First-principles data

Q: What does DFT-PBEsol give for Sc5SiS5(100) (space group C2/m, no. 12) (film thickness 5.5 Å)?
A: The E_vac − EF is 3.92 eV.

Q: What does r2SCAN+D3(BJ) give for a sheet of Hf3Zr2S9Te (space group Cm) (2 layers)?
A: The cleaving energy is 0.32 J/m2.

Task: estimate the DFT-r2SCAN result for Fe2Co2Ni (space group R3m, no. 160).
Answer: mean atomic volume 11.2 Å³ per atom

Q: What does DFT-r2SCAN give for Te-site I (site 1 of 3) in Ba2AlTe4 (space group P21/m, no. 11) (on 1 of 16 sublattice sites) (remark: doubtful)?
A: The ΔE_sub is -0.39 eV.

Task: estimate the MS0 result for a (110)-oriented film of ScPt2In (thickness ≈ 9 Å, Ga substituted for the outermost In).
Answer: near-Fermi-level density of states (DOS, window half-width ≈ 0.2 eV) 0.397 states/eV per atom

Task: estimate the DFT-PBEsol result for a neutral Al-on-Ag antisite defect (5-fold site) in Sr2AuAg3Al4 (space group P-4m2, no. 115) (30-atom supercell).
Answer: near-Fermi-level density of states (DOS, window half-width ≈ 0.4 eV) 0.454 states/eV per atom

Task: estimate the DFT-PBEsol result for Hf2Mo3Ge4 (space group P21/c).
Answer: B0 187 GPa

Task: estimate the DFT-PBEsol result for W-site La in monoclinic ZnWO4 (on 1 of 4 sublattice sites).
Answer: total spin moment ms of the cell 3 μB and maximum local spin moment 0.657 μB

Task: estimate the DFT-PBEsol result for Y2FeC2(001) (space group C2/m, no. 12) (film thickness 11.3 Å).
Answer: near-Fermi-level density of states (DOS, window half-width ≈ 0.2 eV) 0.694 states/eV per atom, degree of spin polarisation around EF 13.16 % and maximum local spin moment 0.637 μB

Q: What does SevenNet-0 (machine-learned potential) give for AgInSn3 (space group C2/m, no. 12) (remark: without LO-TO splitting)?
A: The ω_max(Γ) is 112 cm-1.

Q: What does DFT-r2SCAN give for Ca2ZnGa6(110) (space group C2/m, no. 12) (film thickness 20.1 Å)?
A: The E_vac − EF is 3.26 eV.

Q: What does GAM give for GaAl4P2As3 (space group I-4m2, no. 119)?
A: The average electronic part of the relative permittivity is 8.785 and the long-wavelength refractive index n∞ averaged over polarisation directions is 2.964.

Q: What does DFT-PBEsol give for ScTi3Co6Ni2 (space group R3m)?
A: The theoretical energy gap is 0.00 eV.

Q: What does DFT-PBEsol give for a neutral N vacancy (site 2 of 2) in Ti8CN4 (space group R-3m) (26-atom cell)?
A: The near-Fermi-level density of states (DOS, window half-width ≈ 0.4 eV) is 0.617 states/eV per atom.

Q: What does BLYP give for TaCoGe (space group Pnma, no. 62)?
A: The near-Fermi-level density of states (DOS, window half-width ≈ 0.4 eV) is 0.549 states/eV per atom.

Task: estimate the DFT-PBEsol result for Ti5Se4(001) (space group I4/m, no. 87) (film thickness 6.9 Å).
Answer: surface formation energy 1.52 J/m2